| crystal | symmetry | system | method | remark | result |
|---|---|---|---|---|---|
| InP | P63mc | slip by 1/3[1-100] on (0001), in the glide set | LDA on r²SCAN geometries | not checked against measurements | unstable stacking fault energy (relaxed only along the normal) 1159 mJ/m²; fault energy after the whole slip (relaxed only along the normal) -8.0 mJ/m² |
| carbon | Fd-3m | shear displacement of 1/6[11-2] across the (111) slip plane, glide set, on the plane adjacent to a pre-existing intrinsic stacking fault, as in twinning | LDA on r²SCAN geometries | not checked against measurements | unstable stacking fault energy (relaxed only along the normal, relative to the perfect crystal) 5905 mJ/m²; fault energy after the whole slip (relaxed only along the normal, relative to the perfect crystal) 222 mJ/m² |
| ruthenium aluminide | Pm-3m | shear displacement by [001] across the (110) plane, ε_∥ = −2% (biaxial, in-plane, tension positive) | RPBE on r²SCAN geometries | not checked against measurements | unstable stacking fault energy (relaxed only along the normal) 974 mJ/m² |
| nickel monoaluminide | Pm-3m | shear displacement of 1/2[1-11] across the (110) slip plane, 3% tensile strain normal to the plane, including the work done against the constant normal stress | PBEsol on r²SCAN geometries | not checked against measurements | unstable stacking fault energy (relaxed only along the normal) 735 mJ/m²; fault energy after the whole slip (relaxed only along the normal) 650 mJ/m² |
| ZnTe | F-43m | slip by 1/2[1-10] on (111), in the shuffle set, with 10×10²⁰ free electrons per cm³ | LDA on r²SCAN geometries | not checked against measurements | unstable stacking fault energy (also relaxed sideways) 368 mJ/m² |
| gallium phosphide | F-43m | shear displacement of 1/6[11-2] across the (111) slip plane, glide set, on the plane adjacent to a pre-existing intrinsic stacking fault, as in twinning | r²SCAN | not checked against measurements | unstable stacking fault energy (relaxed only along the normal, relative to the perfect crystal) 1461 mJ/m²; fraction of the slip at the energy's maximum (relaxed only along the normal) 0.5; greatest restoring stress (relaxed only along the normal) 21.04 GPa; fault energy after the whole slip (relaxed only along the normal, relative to the perfect crystal) 42.2 mJ/m² |
| Al3Sc | Pm-3m | slip by 1/2[1-10] on (111), between atomic planes 2.29 Å apart, under 3% compressive strain along the plane's normal, counting the work against that constant stress | LDA on r²SCAN geometries | not checked against measurements | unstable stacking fault energy (also relaxed sideways) 854 mJ/m² |
| PdGe | Pnma | slip by [001] on (010), between atomic planes 1.78 Å apart, axes b < a < c | RPBE on r²SCAN geometries | not checked against measurements | unstable stacking fault energy (relaxed only along the normal) 998 mJ/m² |
| boron nitride | F-43m | shear displacement of 1/2[1-10] across the (111) slip plane, shuffle set, 3% tensile strain normal to the slip plane, including work against the constant normal stress | HSE06 on r²SCAN geometries | not checked against measurements; the crystal is soft or unstable, so it depends on the cell's height | unstable stacking fault energy (relaxed only along the normal) 6861 mJ/m² |
| GeO2 | P42/mnm | slip by [001] on (010), between atomic planes 0.49 Å apart | LDA on r²SCAN geometries | not checked against measurements; the crystal came apart on this path, so it's no barrier to slip | unstable stacking fault energy (also relaxed sideways) 2549 mJ/m² |
| nickel disilicide | Fm-3m | shear displacement by [100] across the (001) plane, slip between atomic layers 1.31 Å apart, 3% compression along the plane normal, energies as enthalpies at fixed normal stress | LDA on r²SCAN geometries | not checked against measurements | unstable stacking fault energy (relaxed only along the normal) 1766 mJ/m² |
| ZnS | F-43m | slip by 1/2[1-10] on (111), in the shuffle set, under 3% tensile strain along the plane's normal, counting the work against that constant stress | PBEsol on r²SCAN geometries | not checked against measurements | unstable stacking fault energy (also relaxed sideways) 855 mJ/m² |
| indium arsenide | F-43m | shear displacement of 1/6[11-2] across the (111) slip plane, slip between the narrowly spaced planes (glide set), 2×10²⁰ conduction electrons per cubic centimetre | r²SCAN | not checked against measurements | unstable stacking fault energy (relaxed only along the normal) 1043 mJ/m²; fraction of the slip at the energy's maximum (relaxed only along the normal) 0.5; greatest restoring stress (relaxed only along the normal) 13.55 GPa; fault energy after the whole slip (relaxed only along the normal) 32.8 mJ/m² |
| aluminum antimonide | F-43m | shear displacement of 1/6[11-2] across the (111) slip plane, glide set, free-hole concentration of 2×10²⁰ cm⁻³ | LDA on r²SCAN geometries | not checked against measurements | unstable stacking fault energy (relaxed only along the normal) 1047 mJ/m²; fault energy after the whole slip (relaxed only along the normal) 20.9 mJ/m² |
| gallium antimonide | F-43m | shear displacement of 1/2[1-10] across the (111) slip plane, shuffle set, 3% tensile strain normal to the slip plane, including work against the constant normal stress | LDA on r²SCAN geometries | not checked against measurements | unstable stacking fault energy (also relaxed sideways) 826 mJ/m² |
| cadmium sulfide | F-43m | shear displacement of 1/2[1-10] across the (111) slip plane, shuffle set | PBEsol on r²SCAN geometries | not checked against measurements | unstable stacking fault energy (relaxed only along the normal) 534 mJ/m² |